formula, space group, system, theory, result
silicon diselenide, Ibam, -, TASK, median of the optical transition energies 8.032 eV
nitrogen, Immm, under 4.5 GPa pressure, LAK, median of the optical transition energies 11.49 eV
LiGa2PSe2, I-4m2, -, HSE06+BSE, median of the optical transition energies 5.098 eV
ordered CaCd₀.₅Zn₀.₅Se₂, Amm2, -, HSE06, median of the optical transition energies 6.189 eV
ordered Cd₀.₇₅Hg₀.₂₅S, Amm2, -, HSE06+BSE, median of the optical transition energies 4.576 eV
HfSi₃C₄, Amm2, ordered Imm2 structure with 42% unlike-atom pairs, r²SCAN, median of the optical transition energies 5.955 eV; relative energy vs. Amm2 ordering -0.001 meV/atom
Zn₅HgS₆, P1, using the Zn₅HgSe₆ cell parameters, r²SCAN, median of the optical transition energies 6.263 eV
Li₄CdN₂, C2/m, -1.2% equibiaxial strain in (0001), MN15-L, median of the optical transition energies 3.802 eV
chalcopyrite CuBSe₂, I4̄2d, -1.5% equibiaxial strain in (001), r²SCAN, median of the optical transition energies 5.042 eV; E_strain 3.620 meV/atom; half-trace of the in-plane stress tensor (compression negative) -2.264 GPa
Ca2MgWO6, P21/c, -, AK13, median of the optical transition energies 8.656 eV
CuPN₂, I4̄2d, +2.4% equibiaxial strain in (001), r2SCAN+D3(BJ), median of the optical transition energies 8.320 eV
Al₂PbZrO₆, R3, -, G0W0+BSE, median of the optical transition energies 8.246 eV